First-principles data

Ba$_{2}$SrTi$_{3}$O$_{9}$ (space group P$\bar{3}$m1), uniaxially strained by -3% along [11$\bar{2}$0]
functional: DFT (PBE)
avg. transverse strain ε$_{T}$: 0.729 %

Li$_{4}$AsH (space group I4$_{1}$/a), uniaxially strained by -1.5% along [001]
functional: DFT (PBEsol)
avg. transverse strain ε$_{T}$: 0.456 %

ordered AlP$_{0.25}$As$_{0.5}$Sb$_{0.25}$ (space group R3m), uniaxially strained by +0.5% along [0001]
functional: DFT (PBEsol)
avg. transverse strain ε$_{T}$: -0.108 %

TiWCr$_{2}$C$_{2}$ (space group P4mm), uniaxially strained by -0.75% along [110]
functional: DFT (PBEsol)
avg. transverse strain ε$_{T}$: 0.142 %

ordered GaTe$_{0.5}$Se$_{0.25}$S$_{0.25}$ (space group P3m1), uniaxially strained by -2.4% along [11$\bar{2}$0]
functional: PBE+D3(BJ)
avg. transverse strain ε$_{T}$: 0.587 %

W2MoReSe8 (space group P3m1), -1% uniaxial strain along [1-100]
functional: PBE+D3(BJ)
avg. transverse strain ε$_{T}$: 0.180 %

ordered W$_{0.5}$Mo$_{0.5}$N (space group P$\bar{3}$m1), uniaxially strained by -3% along [1$\bar{1}$00]
functional: DFT (PBE)
avg. transverse strain ε$_{T}$: 0.764 %

TiVO$_{4}$ (space group P$\bar{4}$2$_{1}$m), uniaxially strained by +1% along [110]
functional: DFT (PBEsol)
avg. transverse strain ε$_{T}$: -0.136 %

Ta$_{3}$AlC$_{2}$ MAX phase, uniaxially strained by -0.75% along [0001]
functional: r2SCAN meta-GGA
avg. transverse strain ε$_{T}$: 0.173 %

AuAg$_{2}$Sn$_{3}$ (space group Fmm2), uniaxially strained by -3% along [100]
functional: DFT (PBEsol)
avg. transverse strain ε$_{T}$: 1.028 %

ordered TlGaSe$_{1.5}$Te$_{0.5}$ (space group P3m1), uniaxially strained by +1.2% along [11$\bar{2}$0]
functional: PBE+D3(BJ)
avg. transverse strain ε$_{T}$: -0.367 %

ordered Ga$_{0.5}$Al$_{0.5}$N (space group P3m1), uniaxially strained by -1.5% along [0001]
functional: DFT (PBE)
avg. transverse strain ε$_{T}$: 0.296 %